Computed values

With GFN1-xTB (tight binding), we obtain for a two-dimensional (2D) nanosheet of Mo3TiS6Se2 (biaxially strained in plane by +2%) a strain energy per atom of 6.308 meV/atom and a mean in-plane 2D stress (positive = tensile) of 1.537 N/m.

With DFT-PBEsol, we obtain for CuPt-ordered In2AsSb (R3m) (+1.5% biaxial strain in the (10-10) plane) a strain energy per atom of 3.682 meV/atom and a ⟨σ_∥⟩ (tension positive) of 1.255 GPa.

With PBE+D3, we obtain for CsPbBr2I (P4/mmm) (-0.8% biaxial strain in the (100) plane) a strain energy per atom of 0.976 meV/atom and a ⟨σ_∥⟩ (tension positive) of -0.441 GPa.

With EAM (force field), we obtain for Ni4PdPtFe2 (Pmmm) ((001) in-plane biaxial strain of -2%) a strain energy per atom of 4.665 meV/atom and a ⟨σ_∥⟩ (tension positive) of -3.320 GPa.

With PET-MAD-S 1.6 (machine-learned potential), we obtain for a two-dimensional (2D) nanosheet of tantalum disulphide (biaxially strained in plane by +1.5%) a strain energy per atom of 3.384 meV/atom and a mean in-plane 2D stress (positive = tensile) of 1.107 N/m.

With SevenNet-0 (machine-learned potential), we obtain for AlIn3O6 (R3) (ε_[1-100] = +0.75%, uniaxial) a strain energy per atom of 0.387 meV/atom and a uniaxial tensile stress (negative in compression) of 1.373 GPa.

With optB86b-vdW, we obtain for Sn4S3Se2Te3 (Pm) (-3.6% uniaxial strain along [010], other dimensions held) (remark: doubtful: it includes the strain energy of another functional's geometry) a strain energy per atom of 13.67 meV/atom.

With DFT (LDA), we obtain for Y2ScAlN4 (R-3m) (+1.5% biaxial strain in the (10-10) plane, other dimensions held) a strain energy per atom of 7.733 meV/atom and a ⟨σ_∥⟩ (tension positive) of 6.815 GPa.

Calculations on t-elemental selenium ((11-20) in-plane biaxial strain of +1.2%) with r²SCAN+rVV10 yield a strain energy per atom of 1.282 meV/atom and a ⟨σ_∥⟩ (tension positive) of 0.686 GPa.

With DFT (LDA), we obtain for SnSi3 (P-4m2) ((001) in-plane biaxial strain of -3%) a strain energy per atom of 18.14 meV/atom and a ⟨σ_∥⟩ (tension positive) of -4.126 GPa.

With CHGNet 0.3.0+D3(BJ) (machine-learned potential), we obtain for PtTiRb4Br12 (P-3m1) ((0001) in-plane biaxial strain of -0.8%) a strain energy per atom of 0.334 meV/atom and a ⟨σ_∥⟩ (tension positive) of -0.234 GPa.

With Stillinger-Weber (force field), we obtain for Cd2HgTe3 (I-4m2) (-1.6% biaxial strain in the (001) plane) a strain energy per atom of 3.227 meV/atom and a ⟨σ_∥⟩ (tension positive) of -0.966 GPa.

Calculations on zabuyelite (dilithium carbonate) (C2/c) ((001)-plane biaxial strain: +2.4%, cell clamped out of plane) with SevenNet-0 (machine-learned potential) yield a strain energy per atom of 5.636 meV/atom and a ⟨σ_∥⟩ (tension positive) of 3.455 GPa.

Calculations on Al2CoNb (P4/mmm) ([110]–[001] shear strain: +1.5%) with PET-OMat-S (machine-learned potential) yield a strain energy per atom of 1.033 meV/atom and a shear stress of 1.512 GPa.

Calculations on GeSi2O6 (C222) ((010)-plane biaxial strain: +3%, cell clamped out of plane) with rigid-ion Morse (force field) yield a strain energy per atom of 23.31 meV/atom and a ⟨σ_∥⟩ (tension positive) of 7.922 GPa.

With PET-OMat-S (machine-learned potential), we obtain for Al2CoRu (Fm-3m) (ε_[111] = -0.8%, uniaxial) a strain energy per atom of 0.767 meV/atom and a uniaxial tensile stress (negative in compression) of -2.452 GPa.

Calculations on zinc blende indium monoarsenide (F-43m) ((001) in-plane biaxial strain of -1%) with PBE+D3 yield a strain energy per atom of 1.247 meV/atom and a ⟨σ_∥⟩ (tension positive) of -0.697 GPa.

With PET-OMAD-S+D3(BJ) (machine-learned potential), we obtain for Al3In2P5 (Imm2) ((100) in-plane biaxial strain of +1%) a strain energy per atom of 2.001 meV/atom and a ⟨σ_∥⟩ (tension positive) of 1.483 GPa.

With MACE-MPA-0+D3(BJ) (machine-learned potential), we obtain for Zn2PCl (P3m1) ((0001) in-plane biaxial strain of -2.4%) a strain energy per atom of 12.15 meV/atom and a ⟨σ_∥⟩ (tension positive) of -3.766 GPa.

With DFT (r2SCAN), we obtain for a sheet of SnSiS2Se2 (+3% biaxial strain in its plane) a strain energy per atom of 21.30 meV/atom and a mean in-plane 2D stress (positive = tensile) of 2.902 N/m.

Calculations on GaIn3N4 (P-43m) ((110) in-plane biaxial strain of +1.2%) with PET-OMat-S+D3(BJ) (machine-learned potential) yield a strain energy per atom of 3.475 meV/atom and a ⟨σ_∥⟩ (tension positive) of 3.150 GPa.

With PBE+D3(BJ), we obtain for MoWS3Se (P3m1) ((0001)-plane biaxial strain: +1.6%, cell clamped out of plane) a strain energy per atom of 7.388 meV/atom and a ⟨σ_∥⟩ (tension positive) of 4.188 GPa.

With PET-OMAD-S (machine-learned potential), we obtain for Sc2InN3 (Immm) (+2.4% biaxial strain in the (001) plane) a strain energy per atom of 16.52 meV/atom and a ⟨σ_∥⟩ (tension positive) of 9.173 GPa.

Calculations on LaBCO (Pmmm) ((001) in-plane biaxial strain of +3%) with PET-OMat-S (machine-learned potential) yield a strain energy per atom of 17.34 meV/atom and a ⟨σ_∥⟩ (tension positive) of 6.278 GPa.